## single Zr atom adsorbed on Ir(100)
r²SCAN+rVV10 results
nearest-neighbor Ir distance at the lowest-energy site: 2.61 Å
vertical adatom height in the most favourable adsorption site, referenced to the clean surface's outermost atom: 1.82 Å
Bader charge at the preferred adsorption site: 1.56 e
abs(m_s) of the adatom from Hirshfeld partitioning, lowest-energy adsorption site: 0.00 Bohr magnetons